{"formula": "Ru", "sg": "Fm-3m", "case": "In substituting for Ru at the (111) coherent twin boundary", "xc": "RPBE on r2SCAN geometries", "remark": "not checked against measurements; the reference site may not be converged", "segregation energy (on the site nearest the fault plane, negative if bound) [eV]": 0.394, "segregation energy (on the lowest site near the fault, negative if bound) [eV]": -0.067}
{"formula": "SiC", "sg": "F-43m", "case": "Al_C at the (111) intrinsic stacking fault, charge state -1", "xc": "HSE06 on r2SCAN geometries (VASP)", "remark": "not checked against measurements; uncertain by about 0.01 eV from the potential step across the fault", "segregation energy (on the site nearest the fault plane, negative if bound, from the side of the polar fault on which the guest's energy is lower) [eV]": 0.126, "segregation energy (on the lowest site near the fault, negative if bound, from the side of the polar fault on which the guest's energy is lower) [eV]": 0.004}
{"formula": "Cu", "sg": "Fm-3m", "case": "Au on Cu's site at the intrinsic stacking fault on (111)", "xc": "PBEsol on r2SCAN geometries", "remark": "not checked against measurements", "segregation energy (on the site nearest the fault plane, negative if bound) [eV]": -0.013}
{"formula": "GaN", "sg": "P63mc", "case": "Ge solute atom at an Ga lattice site near the I1 SF on (0001), charge state +1", "xc": "PBEsol on r2SCAN geometries", "remark": "not checked against measurements", "segregation energy (on the site nearest the fault plane, negative if bound, from the side of the polar fault on which the guest's energy is lower) [eV]": 0.011, "segregation energy (on the lowest site near the fault, negative if bound, from the side of the polar fault on which the guest's energy is lower) [eV]": 0.001}